compound  space group  system  functional  result  lab value
AlGe2Si2As  P3m1  -  r2SCAN+rVV10  calculated electronic band gap 0.63 eV  -
BaNi3P7  R3m  no spin  r2SCAN meta-GGA  average volume per atom 19.0 Å3/atom  -
Ta6AlSn  Pm-3  (211) surface  GGA-PBEsol  surface energy σ 2.19 J/m²  -
HgZnTe2  Ibam  -  an optimally tuned hybrid (PBE-based)  tuned fraction of short-range exact exchange 30.4 %; mean-square spread of the Wannier orbital chosen for optimal tuning 3.54 Å²  -
Pd7S8  P-4  -  r2SCAN meta-GGA  average volume per atom 18.5 Å3/atom  -
Mo4Sb6Te17  P312  -  r2SCAN+rVV10  average volume per atom 30.9 Å3/atom  -
Hf2CN  I41/amd  -  r2SCAN meta-GGA  heat of formation -1.59 eV per atom  -
InTaCl3  R-3  -  HSE06 hybrid DFT  calculated lowest direct bandgap 1.13 eV  -
SrFe2O4  P21/c  -  r2SCAN meta-GGA  maximum on-site magnetic moment 3.49 μB; net magnetization 0.00 T; lowest energy among non-FM spin configurations, referenced to FM -433 meV per magnetic atom  -
AlSb  Cm  -  r2SCAN+rVV10  B0 50 GPa  AlSb (zincblende, F-43m): bulk modulus 59 GPa
Co5B16  Pmma  (011) surface, no spin  r2SCAN meta-GGA  E_vac − EF 5.23 eV  -
TmTa5B12  Pmmm  -  r2SCAN meta-GGA  density 11.79 g cm⁻³; DOS at the Fermi level 0.259 per eV per atom  -